According to SCAN, Ti2SiGe3 (Cm) has a DOS within ~0.2 eV of E_F of 0.512 states/eV per atom.
According to r2SCAN+SOC, In4BP4Sb (R3m, #160) (under an applied pressure of 3 GPa) (remark: doubtful) has a DOS within ~0.2 eV of E_F of 0.084 states/eV per atom.
At the optB88-vdW level, RhPt (Pm-3m, #221) shows a DOS within ~0.2 eV of E_F of 1.698 states/eV per atom and an average v_F of 3.267 10⁵ m/s.
According to HSE, ScSbSe (P4/nmm, #129) (+4.5% [001] uniaxial strain, lateral dimensions fixed) has a DOS within ~0.2 eV of E_F of 0.358 states/eV per atom, an E_strained − E_unstrained of 14.37 meV per atom and a uniaxial stress σ (positive in tension) of 4.049 GPa.
According to HSE, Ag2PS3 (Imm2) (on the lattice of Ag2AsS3) (remark: doubtful: it relaxed to a cell whose proportions differ from the given one's by over 8%) has a DOS within ~0.2 eV of E_F of 0.074 states/eV per atom.
According to LDA, Ti2GeSi2 (Immm, #71) has a DOS within ~0.2 eV of E_F of 0.306 states/eV per atom.
At the rev-vdW-DF2 level, MoWSi4 (Cmmm) (on the lattice of MoWGe4) shows a DOS within ~0.2 eV of E_F of 0.168 states/eV per atom.
At the r2SCAN+SOC level, TaMoCN (R3m, #160) (same cell size and shape as TaNbCN) shows a DOS within ~0.2 eV of E_F of 0.363 states/eV per atom and an average v_F of 5.497 10⁵ m/s.